crystal, symmetry, system, theory, result
CaGe3S4, "Pm, #6", "aluminum on the germanium site (Al_Ge) (site 1 of 3), dopant: Al, 8.33%", rVV10, a-axis lattice constant 4.062 angstrom; unit-cell parameter b 3.868 angstrom; c lattice constant 11.22 angstrom; avg. dopant–NN distance (6 neighbors) 2.546 angstrom; relative change in volume per atom -1.887 %
Mo2O6U, "C2/m, #12", -, DFT (r2SCAN), largest local magnetic moment (spin contribution) 1.608 Bohr magnetons
CMn6N2(11-20), "P-31m, #162", 4.7 Å thick, hybrid DFT (HSE06), theoretical bandgap 0.00 eV
SeTe2, "P63mc, #186", "2D form, number of layers: 2", DFT-LDA, theoretical bandgap 0.38 eV